First-principles data

- anatase (TiO₂), Ag_Ti: r2SCAN with HSE06 band edges ZPL energy for hole capture by the -2 charge state 2.00 eV, reorganisation energy λ for hole capture by a centre of charge -2 0.81 eV, average phonon energy for hole capture in charge state -2 46 meV, lower-bound Huang-Rhys factor for capture of a hole by the defect with charge -2 17.4, classical NMP hole-capture barrier (initial charge state -2) 0.44 eV, FWHM at room temperature of the luminescence from hole capture by a centre of charge -2 0.54 eV